Computed values

formula; space group; system; theory; result
WNi2Si2; I4/mmm; -; RPA@r²SCAN; energy of formation -0.1 eV/atom
Ba3SSe2; P-3m1; biaxial ε_∥ = -1%, (11-20) plane; HSE06 hybrid DFT; volume 35 Å³/atom
Au2ZnSiS4; Pc; -; SCAN; hole mass (harmonic mean over directions) 0.830 m_e
Nb2PbO6; C2/c; -; evGW0@r²SCAN; computed smallest direct gap 4.471 eV